Calculated properties

gaseous FeCp(SiH3)(CO)2, name: dicarbonyl(cyclopentadienyl)(silyl)iron by binary-encounter-Bethe (BEB) theory on Hartree-Fock orbitals with an ωB97M-V threshold (remark: not checked against measurements; Hartree-Fock's electronic state may differ from DFT's) => maximum total electron ionization cross section σ_max 21.5 Å², electron energy E_max at peak ionization cross section 85 eV
gaseous SiH(OEt)2, name: diethoxohydridosilicon by binary-encounter-Bethe (BEB) theory on Hartree-Fock orbitals with an ωB97M-V threshold (remark: not checked against measurements) => maximum total electron ionization cross section σ_max 16.6 Å², electron energy E_max at peak ionization cross section 79 eV
gaseous Sb(vinyl)2, name: divinylantimony by binary-encounter-Bethe (BEB) theory on Hartree-Fock orbitals with an ωB97M-V threshold (remark: not checked against measurements) => maximum total electron ionization cross section σ_max 14.4 Å², electron energy E_max at peak ionization cross section 64 eV
gaseous SiF(OEt), name: ethoxofluorosilicon by binary-encounter-Bethe (BEB) theory on Hartree-Fock orbitals with an ωB97M-V threshold (remark: not checked against measurements) => maximum total electron ionization cross section σ_max 10.1 Å², electron energy E_max at peak ionization cross section 84 eV
gaseous RuF, name: ruthenium monofluoride by binary-encounter-Bethe (BEB) theory on Hartree-Fock orbitals with an ωB97M-V threshold (remark: not checked against measurements; its ionization threshold is unsure; Hartree-Fock's electronic state may differ from DFT's) => maximum total electron ionization cross section σ_max 7.08 Å², electron energy E_max at peak ionization cross section 87 eV
gaseous MoF2, name: molybdenum difluoride by binary-encounter-Bethe (BEB) theory on Hartree-Fock orbitals with an ωB97M-V threshold (remark: not checked against measurements; Hartree-Fock's electronic state may differ from DFT's) => maximum total electron ionization cross section σ_max 6.38 Å², electron energy E_max at peak ionization cross section 100 eV
gaseous AlCl2(NEt2), name: dichloro(diethylamido)aluminium by binary-encounter-Bethe (BEB) theory on Hartree-Fock orbitals with an ωB97M-V threshold (remark: not checked against measurements) => maximum total electron ionization cross section σ_max 21.0 Å², electron energy E_max at peak ionization cross section 74 eV
gaseous Ga(allyl)Me, name: (allyl)(methyl)gallium by binary-encounter-Bethe (BEB) theory on Hartree-Fock orbitals with an ωB97M-V threshold (remark: not checked against measurements) => maximum total electron ionization cross section σ_max 13.9 Å², electron energy E_max at peak ionization cross section 70 eV
gaseous Hf(NEt2)4, name: tetrakis(diethylamido)hafnium by binary-encounter-Bethe (BEB) theory on Hartree-Fock orbitals with an ωB97M-V threshold (remark: not checked against measurements; Hartree-Fock's electronic state may differ from DFT's) => maximum total electron ionization cross section σ_max 55.5 Å², electron energy E_max at peak ionization cross section 76 eV
gaseous MoCl6, name: molybdenum hexachloride by binary-encounter-Bethe (BEB) theory on Hartree-Fock orbitals with an ωB97M-V threshold (remark: not checked against measurements; Hartree-Fock's electronic state may differ from DFT's) => maximum total electron ionization cross section σ_max 21.7 Å², electron energy E_max at peak ionization cross section 72 eV
gaseous O2CH, name: the neutral radical of the formato ligand by binary-encounter-Bethe (BEB) theory on Hartree-Fock orbitals with an ωB97M-V threshold (remark: its ionization threshold is unsure) => maximum total electron ionization cross section σ_max 4.33 Å²
gaseous Si(OSiH3), name: (siloxo)silicon by binary-encounter-Bethe (BEB) theory on Hartree-Fock orbitals with an ωB97M-V threshold (remark: not checked against measurements) => maximum total electron ionization cross section σ_max 9.08 Å², electron energy E_max at peak ionization cross section 62 eV
gaseous GeMe3(vinyl), name: trimethyl(vinyl)germane by binary-encounter-Bethe (BEB) theory on Hartree-Fock orbitals with an ωB97M-V threshold (remark: not checked against measurements) => maximum total electron ionization cross section σ_max 17.0 Å², electron energy E_max at peak ionization cross section 70 eV
gaseous SbBr3, name: antimony tribromide by binary-encounter-Bethe (BEB) theory on Hartree-Fock orbitals with an ωB97M-V threshold (remark: not checked against measurements) => maximum total electron ionization cross section σ_max 15.7 Å², electron energy E_max at peak ionization cross section 60 eV
gaseous MoCl2(NCMe), name: (acetonitrile)dichloromolybdenum by binary-encounter-Bethe (BEB) theory on Hartree-Fock orbitals with an ωB97M-V threshold (remark: not checked against measurements; Hartree-Fock's electronic state may differ from DFT's) => maximum total electron ionization cross section σ_max 16.0 Å², electron energy E_max at peak ionization cross section 76 eV
gaseous LuI, name: lutetium monoiodide by binary-encounter-Bethe (BEB) theory on Hartree-Fock orbitals with an ωB97M-V threshold (remark: not checked against measurements; Hartree-Fock's electronic state may differ from DFT's) => maximum total electron ionization cross section σ_max 10.7 Å², electron energy E_max at peak ionization cross section 51 eV
gaseous Zr(OEt)3, name: triethoxozirconium by binary-encounter-Bethe (BEB) theory on Hartree-Fock orbitals with an ωB97M-V threshold (remark: not checked against measurements; Hartree-Fock's electronic state may differ from DFT's) => maximum total electron ionization cross section σ_max 25.0 Å², electron energy E_max at peak ionization cross section 80 eV
gaseous LaCl3(SMe2), name: trichloro(dimethyl sulfide)lanthanum by binary-encounter-Bethe (BEB) theory on Hartree-Fock orbitals with an ωB97M-V threshold (remark: not checked against measurements; Hartree-Fock's electronic state may differ from DFT's) => maximum total electron ionization cross section σ_max 23.0 Å², electron energy E_max at peak ionization cross section 70 eV
gaseous NbO(OH)2, name: dihydroxooxoniobium by binary-encounter-Bethe (BEB) theory on Hartree-Fock orbitals with an ωB97M-V threshold (remark: not checked against measurements; Hartree-Fock's electronic state may differ from DFT's) => maximum total electron ionization cross section σ_max 8.95 Å², electron energy E_max at peak ionization cross section 92 eV
gaseous CH2SH, name: sulfanylmethyl radical by binary-encounter-Bethe (BEB) theory on Hartree-Fock orbitals with an ωB97M-V threshold => maximum total electron ionization cross section σ_max 6.78 Å²
gaseous GaF, name: gallium monofluoride by binary-encounter-Bethe (BEB) theory on Hartree-Fock orbitals with an ωB97M-V threshold => maximum total electron ionization cross section σ_max 3.87 Å²
gaseous Al(NCO), name: (isocyanato)aluminium by binary-encounter-Bethe (BEB) theory on Hartree-Fock orbitals with an ωB97M-V threshold (remark: not checked against measurements) => maximum total electron ionization cross section σ_max 7.19 Å², electron energy E_max at peak ionization cross section 72 eV
gaseous C2H5F, name: fluoroethane by binary-encounter-Bethe (BEB) theory on Hartree-Fock orbitals with an ωB97M-V threshold (remark: its ionization threshold is unsure) => maximum total electron ionization cross section σ_max 6.14 Å²
gaseous W(O)H, name: hydridooxotungsten by binary-encounter-Bethe (BEB) theory on Hartree-Fock orbitals with an ωB97M-V threshold (remark: not checked against measurements; Hartree-Fock's electronic state may differ from DFT's) => maximum total electron ionization cross section σ_max 6.67 Å², electron energy E_max at peak ionization cross section 75 eV